First-principles data

| Formula | Case | Method | Remark | Result |
|---|---|---|---|---|
| tetragonal (P42/nmc) ZrO2 with uncompensated vacancies on 3.12% of the O sites | clamped to the polar phase's (001) plane at 0% biaxial strain, in its own lowest orientation, Zr32O62 cell | GGA-PBEsol | not checked against measurements | mean optical permittivity 6.10 |
| the reaction Ni(iPr-amd)* → Ni* + iPr-amd* on Ni-terminated δ-Ni2Si(100) (axes b < a < c) | iPr-amd: N,N'-diisopropylacetamidinate | r²SCAN+rVV10//rev-vdW-DF2 | the same calculation in rev-vdW-DF2 missed its lab check | activation barrier from the adsorbed reactant 0.58 eV |
| gas-phase dissociative electron attachment e⁻ + AsH2(OMe) → AsH2 + OCH3⁻ | - | r²SCAN-D4//ωB97X-D3(BJ) | not checked against measurements | thermochemical threshold energy at 0 K 1.20 eV |
| ferroelectric Pca2_1 ZrO2(001) film sandwiched between N-terminated TaN(111) electrodes under short-circuit conditions | 8 cation planes thick, rock-salt TaN strained to fit the film, abrupt single-domain model, polarization counted from cubic fluorite, polarity named as it started, at the interface that the polarization points toward | r²SCAN+rVV10 | not checked against measurements; the film didn't stay uniform, so its phase and any polarization are only the starting ones; an electrode reconstructed; the film reconstructed here | areal density of contacts from the film's O to the electrode's Ta 2.5 per nm²; shortest length of contacts from the film's O to the electrode's Ta 2.10 Å; mean length of contacts from the film's O to the electrode's Ta 2.10 Å; areal density of contacts from the film's Zr to the electrode's N 17.5 per nm²; shortest length of contacts from the film's Zr to the electrode's N 2.15 Å; mean length of contacts from the film's Zr to the electrode's N 2.48 Å |
| the reaction Hf(N(CH3)2)2N* + H* → Hf(N(CH3)2)N* + HN(CH3)2* on Hf/N-terminated HfN(100) | - | harmonic transition-state theory on RPBE//rev-vdW-DF2 | the program warned about an electronic state; the saddle is only one stage's, and another may be higher; a much lower path may exist; DFT didn't follow the whole path | log10 of the forward rate constant in s⁻¹ (200 °C, per site at unit coverages) -14.6; log10 of the forward rate constant in s⁻¹ (300 °C, per site at unit coverages) -9.7; log10 of the forward rate constant in s⁻¹ (400 °C, per site at unit coverages) -6.3; log10 of the backward rate constant in s⁻¹ (300 °C, per site at unit coverages) 3.3 |
| otherwise H-covered 4H-SiC(0001) with bilayer steps | reaction SiF4(g) → SiF3* + F* (dissociative adsorption) at two neighbouring atoms of a step's edge (bare C and bare C), 2.62 nm² cell | transition-state theory on RPBE//r²SCAN+rVV10 | r2SCAN+rVV10 missed its lab check on barriers; a barrierless path may exist; a spin crossing wasn't calculated | log10 of the rate of crossing the barrier in s⁻¹ (from the gas at 1 Torr, per free site, 1100 °C) -4.3; log10 of the rate of crossing the barrier in s⁻¹ (from the gas at 1 Torr, per free site, 1350 °C) -3.1; log10 of the rate of crossing the barrier in s⁻¹ (from the gas at 1 Torr, per free site, 1600 °C) -2.3 |
| carbon-bridged OSG (SiCOH) with bridging CH2:O = 1:3 (model Si32C16O48H32) | one CO2 molecule, at one cell's bottleneck, in a ring of 8 Si, 2 C and 6 O atoms, centred 1.58 Å from the nearest atom of the undisturbed glass, closest contact O to H 2.32 Å, at the transition state | r²SCAN+rVV10 | the glass is a bond-switching model | harmonic wavenumber of the guest with the glass held still (7th highest mode) 110 cm-1; harmonic wavenumber of the guest with the glass held still (8th highest mode) 100 cm-1 |
| H-elimination step cyclo[CH(O)CH2CH2CHCHCH]* → cyclo[CH(O)CH2CHCHCHCH]* + H* on an Mo(110) slab | - | RPBE//rev-vdW-DF2 | - | activation barrier from the adsorbed reactant 0.29 eV |